DFT results

| compound | space group | system | functional | remark | γ_surf [J m-2] |
|---|---|---|---|---|---|
| CaSc2S4 | Pnma | (100) surface | r²SCAN | - | 0.59 |
| BeAl2SiO6 | Cmce | (011) surface | r²SCAN | - | 1.63 |
| brownmillerite Sr2In2O5 | Ima2 | (010) surface | r²SCAN | - | 1.13 |
| KMg2V4Si8O24 | P2 | (001) surface | r²SCAN | - | 0.09 |
| ZnGaSnSb3 | Imm2, orthorhombic | (001) slab | r2SCAN+rVV10 | - | 0.63 |
| MgHfGe3O9 | P-1, triclinic | (011) slab | r²SCAN | - | 1.31 |
| Na13Ta3W2Se20 | Cc, monoclinic | (20-3) slab | r2SCAN+rVV10 | may be polar | 0.34 |
| HfNiAl | Imma, orthorhombic | (100) slab, without spin polarization | r²SCAN | - | 2.16 |
| ZnHfO3 | R3c, rhombohedral | (01-15) slab | r²SCAN | - | 1.59 |
| Ba3Sr9Bi4I6Br6 | P4/mmm | (001) surface | r²SCAN | - | 0.20 |
| Cd4Nb2O9 | P-3c1, trigonal | (10-14) slab | r²SCAN | - | 0.91 |
| Sr4PtBO3N | P4/nmm, tetragonal | (001) slab | r2SCAN+rVV10 | - | 0.77 |
| Si2AsH4 | Fddd, orthorhombic | (010) slab | r²SCAN | may be polar | 0.23 |
| Ni7PdSi8 | P-1 | (20-1) surface, no spin | r²SCAN | - | 1.79 |
| Ba6Zn2Ta3WO18 | I4/mmm | (001) surface | r²SCAN | - | 1.05 |
| YbAgSn | P-6m2, hexagonal | (10-12) slab | r²SCAN | - | 1.01 |
| Na16W7TeO32 | P-43m | (210) surface | r²SCAN | - | 0.66 |
| LaAsTe | Pnma, orthorhombic | (102) slab | r2SCAN+rVV10 | - | 0.87 |
| Sm3Ru4Ge13 | Pm-3n | (100) surface | r²SCAN | - | 1.21 |
| Ba2Pd9Hg | P-6m2, hexagonal | (10-11) slab | r2SCAN+rVV10 | - | 1.37 |
| ReFeB4 | Pmma, orthorhombic | (001) slab | GGA-PBEsol | - | 2.78 |
| Cs4K3Ge13 | P3m1 | (11-20) surface | r²SCAN | perhaps lowered by a distortion | 0.09 |
| KPa2P3 | P-3m1, trigonal | (0001) slab, alternative slab cut | r²SCAN | - | 0.81 |
| Na4SnSe4 | P-421c, tetragonal | (101) slab | r2SCAN+rVV10 | - | 0.35 |